DFT results

- initially bare W(110), then modified (added F: 3.5 per nm²), recoil ejection of WF from the surface, kick along the outward normal to the group WF as a whole with ligands that it shared with its neighbours, which has 10 W-W and 1 F-W bonds to the surface and whose W lies 1.57 Å below the highest atom, 0.85 nm² cell at 0 K, one trajectory after a recoil of 11.69 eV: r²SCAN molecular dynamics gain in potential energy (at 16.15 fs) 1.22 eV, gain in potential energy (at 33.42 fs) 2.67 eV, gain in potential energy (at 49.95 fs) 4.01 eV, gain in potential energy (at 72.26 fs) 5.88 eV, gain in potential energy (at 96.81 fs) 7.22 eV, gain in potential energy (at 131.26 fs) 9.16 eV
- initially bare TiN(100), then modified (N replaced by 2 O: 1.4 per nm²), recoil ejection of TiO from the surface, kick along the outward normal to the group TiO as a whole with ligands that it shared with its neighbours, which has 4 Ti-N and 4 O-Ti bonds to the surface and whose Ti lies 2.24 Å below the highest atom, 0.71 nm² cell at 0 K, one trajectory after a recoil of 12.45 eV: r²SCAN molecular dynamics gain in potential energy (at 110.07 fs) 10.41 eV, gain in potential energy (at 145.52 fs) 11.13 eV, gain in potential energy (at 192.21 fs) 10.33 eV
- (110)-oriented aluminum with 17.8 × 10¹⁴ oxygen atoms/cm² added to its bare surface, recoil ejection of O from the surface, kick along the outward normal to the O atom, which has 2 O-Al bonds to the surface and is outermost, 0.90 nm² cell at 0 K, one trajectory after a recoil of 10.77 eV: r²SCAN molecular dynamics gain in potential energy (at 4.84 fs) 1.63 eV, gain in potential energy (at 10.46 fs) 4.74 eV, gain in potential energy (at 16.51 fs) 7.00 eV, gain in potential energy (at 26.49 fs) 8.23 eV, gain in potential energy (at 39.3 fs) 9.01 eV, gain in potential energy (at 55.28 fs) 9.28 eV
- adsorbate-free monoclinic HfO2(-111), one impact of a neutral 25 eV Ar atom, incident at 55° from the normal, on a line that passes 1.80 Å from Hf 1.2 Å below the top and 1.58 Å from O 0.4 Å below the top, slab at 0 K, depths below the host's highest atom, negative above it: r²SCAN molecular dynamics (remark: one trajectory, not a mean) gain in potential energy (at 188.1 fs) 9.80 eV, gain in potential energy (at 229.2 fs) 8.30 eV